DFT results

Cu4TeSeS2 (I-4) | r2SCAN | EFG tensor eigenvalue V$_{zz}$ for Se: 5.02 ×10²¹ V/m² | EFG asymmetry (Se): 0.00
RbAg$_2$SbCl$_6$ (R3, #146) | r2SCAN+rVV10 shifted to the HSE06 gap | ordinary refractive index at 589 nm: 2.03 | refractive index n$_c$ at 589 nm: 1.98
BaBi$_3$ (Pm-3m, #221) | r2SCAN+rVV10 | stiffness matrix element C$_{11}$: 61.0 GPa | stiffness matrix element C$_{12}$: 37.2 GPa | stiffness matrix element C$_{44}$: 23.7 GPa
Y$_3$CuGa$_3$ (C2/m, #12) | r2SCAN | real part of the dielectric function at 633 nm: -2.5 | imaginary permittivity ε″ at 633 nm: 14